With HSE06, we obtain for CoNiInSb in Pmn21 (remark: doubtful: it includes the strain energy of another functional's geometry) an energy of formation of 0.02 eV per atom.

Calculations on U2CuAuSn2 in P-3m1 (2 + 2 superlattice) with PBEsol yield a volume of 20.0 Å³ per atom.

With r2SCAN+rVV10, we obtain for a sheet of Ge2SeTe (remark: doubtful) an ionization potential of 4.29 eV.

With r²SCAN, we obtain for PtAg3 in Pm-3m (remark: doubtful: two programs disagree under PBEsol) a refractive index at 193 nm of 1.143.

Calculations on SrCaMgH6 in P3m1 (1 + 1 superlattice) with DD-RSH-CAM yield a calculated band gap of 3.89 eV.

With MN12-SX, we obtain for Y3PAs2 in I4/mmm a calculated band gap of 0.00 eV.

Calculations on AgAuIn4 in P-6m2 (1 + 1 superlattice) with PET-OMAD-S (machine-learned potential) yield a bulk modulus of 57 GPa.

With r2SCAN+rVV10, we obtain for RbTlF2 in Pmma (superlattice with a 4 + 4 repeat) an energy of formation of -2.37 eV per atom.

With PET-MAD-S 1.6 (machine-learned potential), we obtain for YScTa2Ir4Sb4 in P21 (2 + 2 superlattice) a bulk modulus of 133 GPa.

Calculations on HfSiO4 in I41/amd with HSE06 yield a hole mass (harmonic mean over directions) of 2.280 m_e.

Calculations on a free-standing 2D crystal of InGaSe2 (2L, parallel orientation, Se eclipsing Se) with LDA (remark: doubtful) yield an electron affinity of 4.40 eV.

With r²SCAN, we obtain for AmI3 (americium triiodide) in P63/m a volume of 39.6 Å³ per atom.